Computed values

| compound | method | remark | result |
|---|---|---|---|
| SiH2Cl adsorbed on Si-terminated Mo3Si(110) | optB88-vdW//rev-vdW-DF2 | the same calculation in rev-vdW-DF2 missed its lab check | reaction energy to form it from the gases SiH4, HCl and H2 -1.93 eV |
| CH3C(CH)NCHCHNC(CH3)CH3 adsorbed on the Al/Ni-terminated NiAl(110) surface | r2SCAN+rVV10//rev-vdW-DF2 | the same calculation in rev-vdW-DF2 missed its lab check | reaction energy to form it from the gases CH4, NH3 and H2 9.05 eV |